Computed values

r²SCAN+rVV10 run on RuCl₂F in Immm finished: theoretical whole band gap of the insulating spin = 1.10 eV
DFT (r2SCAN) run on Ca₄Fe₉O₁₇ in C2 finished: theoretical whole band gap of the insulating spin = 1.49 eV
DFT (r2SCAN) run on ZnMn₄O₈ in R3̄m finished: theoretical whole band gap of the insulating spin = 2.64 eV
DFT (r2SCAN) run on Ti₂OF₅ in I4/mmm finished: theoretical whole band gap of the insulating spin = 4.34 eV
r²SCAN+U+rVV10 run on NaMnCl₅ in C2/c finished: theoretical whole band gap of the insulating spin = 2.66 eV
r²SCAN+U+rVV10 run on Fe(SO4)2 in C2/m finished: theoretical whole band gap of the insulating spin = 7.03 eV
r²SCAN+rVV10 run on ScP2Se6 in R3 finished: theoretical whole band gap of the insulating spin = 1.99 eV
DFT (r2SCAN) run on La₄V₅Si₄O₂₂ in C2/m finished: theoretical whole band gap of the insulating spin = 0.98 eV
r²SCAN+U run on WO₂ in P4₂/mnm finished: theoretical whole band gap of the insulating spin = 4.59 eV